First-principles data

1. Ga2AsCl (Pmn2_1, #31): GW (G₀W₀@PBEsol) calculated electronic band gap 1.47 eV
2. TaVN2 (Amm2, #38): SevenNet-0 (machine-learned potential) cell volume per atom 10.1 Å³ per atom
3. Ni6GaSn (P-6m2, #187): LDA electronic DOS in a window of about ±0.4 eV centered on the Fermi energy 0.876 states/eV per atom
4. In2TeSe (Cm, #8), 2D form, 2 layers: rev-vdW-DF2 CBM depth below vacuum 4.68 eV
5. Fe5CoPt2Ni2 (Pmm2, #25), point defect Cu_Fe (next to 4 Co, 4 Fe and 4 Pt), 10% Cu: PBEsol (remark: doubtful) electronic DOS in a window of about ±0.4 eV centered on the Fermi energy 0.878 states/eV per atom, near-EF spin polarization -42.50 %, total magnetization of the cell 31.28 μB
6. SnGe2N4(0 1 0) surface (P2_1/m, #11), 6.4 Å film: PBE0@PBE CBM depth below vacuum 4.94 eV
7. wurtzite InP (P63mc), neutral In vacancy, 36-atom cell: PBE average outward movement of the atoms coordinating the defect site -0.138 Å, maximum displacement of a host atom from its unrelaxed position 0.169 Å
8. Al2PSb(11-20) surface (P3m1, #156), 8.2 Å film: PBEsol CBM depth below vacuum 3.93 eV
9. WMoN2 (Pmm2), Cr substituting for Mo, 1 in 8: PBEsol energy of substitution -0.49 eV
10. NiFe (R-3m, #166): r2SCAN electronic DOS in a window of about ±0.2 eV centered on the Fermi energy 0.923 states/eV per atom, avg. Fermi velocity vF 3.653 10⁵ m/s, near-EF spin polarization -70.28 %, maximum atom-resolved spin moment 2.871 μB; vs experimental value: Fe0.5Ni0.5 (alloy, Fm-3m): ordered moment 2.54 μB (single crystal, for Fe, 300 K, disordered, neutron scattering)
11. CdZnBr4 (C2/m, #12), 2D form, 1 layer: PBE+D3(BJ) CBM depth below vacuum 3.72 eV
12. GaAl5Sb6 (Cm, #8), point defect Vac_Sb^{0} (site 2 of 6), 36-atom cell: PBEsol average outward movement of the atoms coordinating the defect site -0.435 Å, maximum displacement of a host atom from its unrelaxed position 0.872 Å